Ge4SeS3 [P-1, no. 2], Ni atom occupying a Ge lattice site, ordered-alloy cell, site 2i, S coordination number 3, mean interatomic distance to these S atoms 2.44 Å by HSE (remark: this method missed its lab check on levels) -> zero-phonon line for electron capture in charge state 0 1.04 eV, reorganization energy for electron capture by the q = 0 defect 0.29 eV, average phonon energy for electron capture in charge state 0 24 meV, lower bound to the Huang-Rhys S factor for electron capture at a centre in charge state 0 11.7, classical energy barrier to non-radiative electron capture by the defect in charge state 0 0.49 eV, emission maximum assuming radiative electron capture by a center of charge 0 0.75 eV
interstitial H near the interfaces of the HfO2/SiO2 stack on Si(001), 2.8 Å into amorphous SiO2 from interface 3 (second SiO2/HfO2 interface), bonded to 1 O at charge +1 and to 1 Hf at charge -1 by HSE (remark: one site in one model) -> total spin moment in charge state +1 0.00 Bohr magnetons, nearest-neighbor distance of the H atom, to O, charge state +1 0.976 angstrom, IAO atomic charge of H for the defect in charge state +1 0.40 e
gaseous WCl6, name: tungsten hexachloride by binary-encounter-Bethe (BEB) theory on G0W0 levels//ωB97X-D3(BJ) (remark: not checked against measurements) -> electron-impact total ionization cross section (TICS) at 100 eV 24.2 Å², electron-impact total ionization cross section (TICS) at 200 eV 18.7 Å², electron-impact total ionization cross section (TICS) at 500 eV 10.7 Å², electron-impact total ionization cross section (TICS) at 1000 eV 6.41 Å²
NiAl(110) with 4.3 Br per nm² on its terrace, etch step *NiBr + *Br → NiBr2(g) (the Ni is an adatom, and takes Br from the terrace), 0.92 nm² cell by r²SCAN+rVV10 (remark: the open-shell product is less sure) -> ZPE correction to ΔEr to the separated products -0.03 eV
ZrO2 [P21/c, no. 14], baddeleyite form, lattice parameters a < b < c, monoclinic angle β = 99°, under (011)[100] shear stress only by r²SCAN -> lowest q = 0 optic-mode frequency at shear strain γ = 14% (negative for an unstable mode) 3.84 THz
bare C54-TiSi2(001), recoil ejection of Si from the surface, kick along the outward normal to the Si atom, which has 4 Si-Ti and 3 Si-Si bonds to the surface and is outermost, 1.57 nm² cell at 0 K, one trajectory after a recoil of 5.949 eV by r²SCAN molecular dynamics -> maximum force opposing ejection of the Si atom 2.32 eV/Å, vertical distance risen by Si at the point of strongest force 2.31 angstrom, ejection angle from the surface normal as the Si clears the surface 44 degrees, in-plane kinetic energy of Si on leaving the surface 0.21 eV, substrate kinetic energy as the silicon atom escapes from the surface 0.33 eV, maximum atomic displacement in the slab as the Si atom clears the surface 0.26 angstrom
amorphous In-Ga-Zn oxide (In:Ga:Zn = 1:3:2), O atom (bonded to 3 Ga; 2.55 Å from the defect) at an O vacancy with one H 2.6 Å away (charge -1; as H on metal; the missing O was bonded to 1 Ga and 3 Zn; the metals nearest to the vacant site are Ga at 1.5 Å, Zn at 1.7 Å, Zn at 1.8 Å, Zn at 3.0 Å and Ga at 3.3 Å) by HSE06 on r²SCAN geometries (remark: such values missed their lab check; a learned potential made the glass; metals trap two of the electrons, and in HSE06 such forms are almost never as stable as charge +1) -> C_Q(¹⁷O) 4.25 MHz
2H-MoTe2 [P63/mmc, no. 194], Mg atom occupying a Mo lattice site, growth conditions chosen to minimise the dopant's formation energy, chemical potentials of -1.96 eV (Mg) and -0.73 eV (Mo) referenced to the elements by r²SCAN+rVV10 with HSE06 band edges (remark: not checked against measurements) -> ΔHf (EF = E_VBM + Eg/2) 3.01 eV
p(2×2) asymmetric-dimer phase of clean Si0.5Ge0.5(100), Cl atom (bonded to Si of the surface) of reacted TiCl4 (split into Cl3Ti (on Ge and Si) and Cl (on Si)), adsorbate coverage of 0.82 per nm² by r²SCAN ΔSCF on r²SCAN+rVV10 geometries (remark: not checked against measurements; one random arrangement of the alloy; other products may be lower) -> Cl 2p3/2 core-electron binding energy shift (ΔCEBE) relative to Cl bound to Ti in an isolated TiCl4 molecule -2.37 eV, initial-state term of ΔEB(Cl 2p3/2) relative to Cl attached to Ti in TiCl4 gas -0.76 eV, final-state effect on the Cl 2p3/2 core-electron binding energy shift from Cl bonded to Ti in gaseous TiCl4 -1.61 eV
bixbyite In2O3 [Ia-3, no. 206], N atom occupying an O lattice site next to a Zn atom occupying an In lattice site, charge +3, spin 1/2, on the In site with 6 O at a mean 2.19 Å, about C1 symmetry, nucleus: In with 6 O at 2.11 to 2.29 Å, 3.1 Å from the atom with the most spin by DD-PBE0 on HSE06 geometries (remark: the isotropic part lacks core polarization) -> A_iso(¹¹⁵In) 83.2 MHz, axial component of the ¹¹⁵In hyperfine tensor, (A∥ − a_iso)/2 6.04 MHz
gas-phase SiHF3 + AlH3 ligand-exchange product complex before dissociation into SiH2F2 and AlH2F, singlet state by ωB97X-D3(BJ) -> r_Si–F (bond cleaved in the reaction) 2.44 angstrom, Mayer bond index of the Si-F bond that the reaction cleaves 0.15, r_Al–H (bond cleaved in the reaction) 3.46 angstrom, Mayer bond index of the Al-H bond that the reaction cleaves 0.00, separation of the silicon and hydrogen atoms between which the reaction forms a bond 1.46 angstrom, Mayer bond order of the Si–H bond formed in the reaction 0.96
HfB2 [P6/mmm, no. 191], Ca diffusion by exchange with a vacancy, substituting for Hf, as a complex with a vacant Hf site by r²SCAN -> Bader atomic charge of calcium in the transition-state configuration 1.11 e, Ca magnetic moment at the saddle point 0 Bohr magnetons, V_rel (saddle point) 6.9 Å^3, minimum Ca-B distance at the transition state 2.49 angstrom, minimum Ca-Hf distance at the transition state 2.60 angstrom
gas-phase silylation reaction Sb(N(CH3)2)3 + Si2H6 → Sb(N(CH3)2)2(SiH3) + SiH3N(CH3)2 by ωB97M-V//ωB97X-D3(BJ) (remark: not checked against measurements) -> molar reaction enthalpy ΔrH at T = 298 K -48.0 kJ mol⁻¹, ΔG of reaction at 100 °C and 1 bar -59.6 kJ mol⁻¹, ΔG of reaction at 200 °C and 1 bar -62.6 kJ mol⁻¹, ΔG of reaction at 300 °C and 1 bar -65.5 kJ mol⁻¹, ΔG of reaction at 400 °C and 1 bar -68.4 kJ mol⁻¹
InAl3P4 [P-43m, no. 215], Ir atom occupying an Al lattice site, alloy with an ordered atomic arrangement by G0W0@r²SCAN + r²SCAN relaxation energies (remark: spin-orbit coupling matters here, and is left out; less sure for a partly filled d or f shell; the host's gap may be too narrow; a doubtful quasiparticle; not converged with the cell's size; not checked against measurements) -> (1+/0) defect level above the top of the valence band 1.04 eV
InGaZnO4 [P2/m, no. 10], W atom occupying an In lattice site next to a Zn antisite on the Ga site, Ga and Zn ordered in rows, charge +1, spin 1/2, on the In site with 6 O at a mean 2.19 Å, about C1 symmetry, nucleus: W with 6 O at 1.87 to 2.07 Å, part of the defect and with the most spin by HSE (remark: transition-metal guests' couplings missed their lab check; much of the isotropic part may be the PAW potential's error; the PAW potential made test molecules' isotropic parts too large; the orbital term is left out, and may be large; the isotropic part lacks core polarization; in a test radical the isotropic part was over 25% off the all-electron value) -> principal ¹⁸³W hyperfine coupling constant (smallest in magnitude) -81.5 MHz, ¹⁸³W A-tensor principal component with the second-largest absolute value -93.0 MHz, largest-magnitude principal value of the ¹⁸³W hyperfine tensor -190 MHz
amorphous In3GaZn2O8 with an amorphous Al2O3 overlayer, O atom (bonded to 1 Ga at 1.91 Å, 1 Zn at 1.94 Å and 1 In at 2.24 Å; 3.0 Å from the defect's centre; 2.6 Å into the amorphous In3GaZn2O8 from the interface) at an O vacancy with added N (charge +1; 0.1 Å into the amorphous In3GaZn2O8 from the interface) in a stack by PBEsol ΔSCF on HSE06 geometries (remark: atoms' shifts narrowly missed their lab check; one small model of the interface) -> O 1s chemical shift relative to the same atom in the absence of the defect 0.19 eV, initial-state term of ΔEB(O 1s) relative to the same atom in the defect-free model 0.23 eV, final-state (screening) contribution to the O 1s binding energy shift relative to the same atom in the defect-free structure -0.04 eV
amorphous In-Ga-Zn oxide (In:Ga:Zn = 4:1:1), O atom (bonded to 4 In; 3.11 Å from the defect) at an O vacancy (charge 0; the missing O was bonded to 4 In; nearest metals In at 1.8 Å, In at 2.1 Å, In at 2.2 Å, In at 2.8 Å and In at 3.5 Å) by r²SCAN (remark: not checked against measurements; a learned potential made the glass; includes a lasting rearrangement of the glass; with the core hole its sign may differ) -> initial-state O 1s binding energy relative to the average for oxygen in the defect-free film 0.07 eV, ΔEB(O 1s, initial state) with respect to the same site in the defect-free cell -0.13 eV
acid-hydrolysis transition state for the Nb-O bond of NbO(OH)2-ONbO(OH)2 (Nb2O5 cluster) with H3O⁺ in water, 3 further explicit waters, etchant at 1 mol/L, hydrolysis; at this point: Nb-O breaks by B3LYP-D4/C-PCM -> magnitude of the unstable-mode frequency 49 cm^-1
reaction Cu(acac)2(g) + 3 O3(g) → Cu(s) + 2 CH3C(O)CHO(g) + 2 CH2CO(g) + 3 O2(g) + H2O(g), acac: acetylacetonate by r²SCAN+rVV10//rev-vdW-DF2 (remark: this method missed its lab check, putting depositions too far uphill) -> electronic contribution to the reaction energy -6.15 eV, free energy change of the reaction at 200 °C, 1 bar of each gas -9.74 eV, free energy change of the reaction at 300 °C, 1 bar of each gas -10.42 eV, free energy change of the reaction at 400 °C, 1 bar of each gas -11.10 eV
the reaction Al(CH3CH(CH2)CH3)3* → Al(CH3CH(CH2)CH3)2* + CH3CH(CH2)CH3* on Al/Sc-terminated Al3Sc(111) precovered with 10.3 Sc per nm², 2.03 nm² cell by r²SCAN+rVV10//rev-vdW-DF2 (remark: the same calculation in rev-vdW-DF2 missed its lab check on clean surfaces' barriers; the surface itself rearranges; may include the slab's own magnetism; no saddle was found on the path) -> proposed-path barrier height above the adsorbed initial state 0.43 eV, peak energy of the proposed reaction pathway with respect to the gaseous reactant -3.11 eV, difference in the proposed energy profile's maximum, precovered minus clean surface, with the gas phase as energy zero -1.76 eV
pristine MgO (100) facet, surface Mg atom (bonded to 5 O; 2.2 Å below the adsorbate-free surface's top heavy atom) beside intact adsorbed Mo(CO)6, adsorbate coverage of 0.71 per nm² by r²SCAN on r²SCAN+rVV10 geometries (remark: a bond of the surface opens) -> ground-state Bader charge of Mg 1.66 e, Bader charge of Mg with the core hole (hole charge included) 2.27 e
[Y(C3H2O4)(H2O)5]⁺(aq) = [Y(C3H2O4)(OH)(H2O)4](aq) + H⁺(aq), ligand, in any protonation state: malonate by ωB97M-V/SMD//B3LYP-D4 with 12 explicit outer waters (remark: this method missed its lab check; the method's mean absolute error on like measurements is 1.6 log units) -> acid dissociation constant (pKa) at 25 °C 9.8, ΔG°_rxn(25 °C) 56.0 kJ mol⁻¹
pristine (101) facet of anatase TiO2, C atom (bonded to 3 H and S) of intact adsorbed MeSH, adsorbate coverage of 0.86 per nm² by r²SCAN ΔSCF on r²SCAN+rVV10 geometries (remark: its lab check passed, but had no case like this) -> C 1s core-level binding energy (CLBE, from the surface's pre-adsorption vacuum level, aligned to one measured peak) 291.09 eV
Al vacancy near the interface of pseudomorphic Al0.25Ga0.75N on GaN(0001), 6.1 Å into Al0.25Ga0.75N from interface 2, the N-polarity (000-1) surface of GaN adjoining Al0.25Ga0.75N, 4 N first neighbours by HSE (remark: one site in one model; one charge is only metastable; the defect moves or rebonds away from this site; this method missed its lab check) -> Fermi level position above the GaN VBM where the stable charge state changes between +4 and +3 -0.04 eV, trap depth below the GaN conduction band edge, +4/+3 transition 3.25 eV, Fermi level position above the Al0.25Ga0.75N VBM where the stable charge state changes between +4 and +3 0.23 eV, trap depth below the Al0.25Ga0.75N conduction band edge, +4/+3 transition 3.49 eV
decomposition of surface-bound SiHCl3 to surface-bound SiCl3 and H on Si-terminated PtSi(011) (b < a < c) bearing an Pt precoverage of 17.7 per nm², cell cross-section 1.58 nm^2 by RPBE//rev-vdW-DF2 (remark: the clean surface was searched harder than the layer; the saddle is mainly another motion than the bond's breaking; it binds differently on the clean surface) -> transition-state energy relative to that on the clean surface, both referenced to the gas phase -0.23 eV
amorphous Ga2O3, O atom (bonded to 4 Ga at 1.92 to 2.09 Å), defect-free, quenched sample 5 by LAK on r²SCAN geometries (remark: such values missed their lab check; a learned potential made the glass) -> C_Q(¹⁷O) -1.25 MHz
initially bare Pd(111), after adsorbing 11.4 Cl per nm², reaction 1/2 Cl2(g) → Cl(surface), 0.79 nm² cell by r²SCAN+rVV10 (remark: this method missed its lab check; a rebuilt layer, which a real surface needn't reach; its electronic state is in doubt; r2SCAN+rVV10's magnetism here may be an artefact) -> ΔEr averaged over coverage from 0 to this value -1.46 eV, mean ΔE_rxn from 7.6 nm⁻² up to this coverage -0.96 eV
H elimination from the CH3CH(CH2)CH3 ligand of Ru(CH3CH(CH2)CH3)Cl3* to Ru(CH3C(CH2)CH3)Cl3* + H* on Al/Ru-terminated RuAl(110) by rev-vdW-DF2 (remark: this method missed its lab check; close to its periodic image, so may depend on the cell's size) -> activation energy (Ea) relative to the adsorbed reactant state 0.62 eV
o-HfO2 [Pca21, no. 29], Zr atom occupying a Hf lattice site next to an O interstitial, charge -1, spin 1/2, about C1 symmetry, nucleus: Hf with 8 O at 2.02 to 2.88 Å, 2.88 Å from the atom with the most spin by PBEsol on HSE06 geometries (remark: this charge is never the stable one; the electron may be partly the host's own; the isotropic part lacks core polarization) -> isotropic hyperfine coupling constant of ¹⁷⁷Hf -4.10 MHz, axial part (A∥ − A_iso)/2 of the ¹⁷⁷Hf hyperfine tensor -0.24 MHz
NiSi(010) (clean surface, Pnma indexing, b = shortest axis), O atom (bonded to C; O-C 1.14 Å; one of 3 alike) of intact adsorbed dicobalt hexacarbonyl tert-butylacetylene, adsorbate coverage of 0.44 per nm² by PBEsol ΔSCF on r²SCAN+rVV10 geometries (remark: its lab check passed, but had no case like this; the thin slab distorts; the surface is metastable, as it has a lower form; partly dissociated, with a bond stretched by over 18%; a bond of the surface opens; a charge-transfer final state, so the main line may lie higher) -> O 1s BE (vs. EF, one-point calibration to experiment) 532.79 eV
CH3N(CH3)CH2CH2NCH3_ads → CH3N(CH3)CH2CH2NCH2_ads + H_ads on aluminum-terminated Ni2Al3(10-11) by rev-vdW-DF2 (remark: not checked against measurements) -> reaction energy for separately adsorbed reactants and products -0.13 eV
the aqueous cleavage of the Si-O bond of Si(OSiH3)2(OH)-OH (a cluster model of SiO2) by H2PO4⁻, 3 further explicit waters, etchant at 1 mol/L, associative path by LC-ωPBE-D3(BJ)/SMD//B3LYP-D4 (remark: this method missed its lab check) -> relative Gibbs energy of the post-reaction complex (25 °C, separated reactants as zero) 4.1 kJ mol⁻¹